Computed values

Crystal  Symmetry  Case  Method  Remark  Surface energy γ [J/m^2]
Ge2HfNi  P4/nmm, No. 129  (100) surface, slab thickness = 9.5 Å  HSE06  doubtful: it includes the strain energy of another functional's geometry  1.78
Fe4Ni  R-3m  (0001) surface, 10.0 Å film  EAM (force field)  -  1.45